First-principles data

| Formula | Space group | System | Theory | Result |
|---|---|---|---|---|
| Hf2TiRu4Al | No. 47 | - | HSE06 | aggregate shear-wave velocity VS 3.248 km/s; Debye temperature from elastic constants 433.8 K |
| Li6S2Se | I4/mmm | (101) surface, 4.0 Å film | HSE06 | theoretical lowest direct bandgap 4.027 eV |